Calculated properties

Task: estimate the rMS-RPBEl result for ordered CdS$_{0.8}$Te$_{0.2}$ (space group R3m, rhombohedral) (remark: doubtful: it includes the strain energy of another functional's geometry).
Answer: ΔE$_f$ -0.5 eV/atom

Q: What does HSE06 give for PdSb$_2$ (space group Fm-3m, cubic)?
A: The computed energy gap is 0.0 eV.
Experimentally, PdSb2 (Pa-3) has a band gap of 0 eV (a metal, no gap).

Q: What does HSE06 give for ordered NbW$_{0.5}$Mo$_{0.5}$ (space group F-43m, cubic)?
A: The density of electronic states g(E) within roughly 0.2 eV on either side of the Fermi level is 0.590 states/eV per atom and the Fermi-surface average of v$_F$ is 8.222 10⁵ m/s.

Task: estimate the PBEsol result for ordered GaAs$_{0.75}$Sb$_{0.25}$ (space group P3m1, trigonal).
Answer: cell volume per atom 24 Å³ per atom

Task: estimate the r2SCAN result for FrLuSe$_2$ (space group R-3m, rhombohedral) (+0.8% (10-10) biaxial strain).
Answer: min. optical phonon freq. at Γ (imag. as negative) 41.89 cm-1, relative permittivity ε$_r$ (electronic contribution, averaged over directions) 5.266 and n$_∞$ (orientational average) 2.295

Task: estimate the MACE-MPA-0 (machine-learned potential) result for ordered In$_{0.75}$Al$_{0.25}$P$_{0.25}$As$_{0.75}$ (space group R3m, rhombohedral) (uniaxial strain ∥ [1-100]: -3%) (remark: without LO-TO splitting).
Answer: top zone-centre optical mode 334 cm-1

Q: What does r2SCAN give for Y3Pt2NiGa3 (space group P-62m)?
A: The cell volume per atom is 19 Å³ per atom.

Task: estimate the r2SCAN result for ScGaAlN3 (space group P3m1) (+1% uniaxial strain along [1-100]).
Answer: E$_{strained}$ − E$_{unstrained}$ 1.100 meV/atom and longitudinal stress in uniaxial tension (+) or compression (−) 3.704 GPa

Task: estimate the PET-MAD-S 1.6 (machine-learned potential) result for Ta$_2$Pb (space group I4/mmm, tetragonal).
Answer: C44 57.82 GPa, ν (Hill average) 0.316, longitudinal sound velocity v$_l$ (polycrystalline) 3.620 km s⁻¹, transverse elastic wave velocity in the polycrystal 1.879 km s⁻¹ and Debye temperature (elastic) 231.3 K

Q: What does r2SCANh give for Cs2PdTe2 (space group Immm)?
A: The computed lowest direct band-gap energy E$_{dir}$ is 2.129 eV.

Task: estimate the r2SCAN result for HfZr$_2$C$_3$ (space group P3m1, trigonal).
Answer: ΔE$_f$ -0.5 eV/atom

Q: What does HSE06 give for TaW$_4$Ru (space group P-3m1, trigonal)?
A: The computed energy gap is 0.0 eV.

Task: estimate the WC result for zinc-blende CdS (space group F-43m) (-1% biaxial strain in the (110) plane).
Answer: E$_{strained}$ − E$_{unstrained}$ 1.542 meV/atom and half-trace of the in-plane stress tensor (compression negative) -0.885 GPa

Task: estimate the LDA result for ordered NaGaS$_{0.5}$Se$_{1.5}$ (space group R3m, rhombohedral).
Answer: cell volume per atom 24 Å³ per atom

Q: What does HSE06 give for ordered Hf$_{0.5}$Ti$_{0.5}$Li (space group P4mm, tetragonal)?
A: The computed energy gap is 0.0 eV.

Task: estimate the MACE-MPA-0 (machine-learned potential) result for Ba$_{10}$LaMg (space group I4/mmm, tetragonal) (remark: doubtful: it relaxed to a cell whose proportions differ from the given one's by over 8%).
Answer: shear modulus (VRH average) 5.63 GPa, Hill-averaged Young's modulus 14.63 GPa, C11 20.63 GPa, C12 5.23 GPa, C13 10.52 GPa and C33 16.06 GPa